α-cristobalite SiO2(101) with 4.9 single silanols per nm², C atom (in C2H5F4W; bonded to 3 H and C) of the adsorbed product of the step O-WF5* + BEt3 → O-WEtF4* + BEt2F (earlier: WF6 binds at O-H and loses F as HF), coverage 0.61 per nm²
functional: r2SCAN ΔSCF on r2SCAN+rVV10 geometries
remark: not checked against measurements; the product may have lower forms
core-level C 1s binding-energy shift (relative to C bonded to 3 H and C in gaseous BEt3): -0.10 eV
initial-state part of the C 1s shift (relative to C bonded to 3 H and C in gaseous BEt3): 0.73 eV
final-state (screening) part of the C 1s shift (relative to C bonded to 3 H and C in gaseous BEt3): -0.83 eV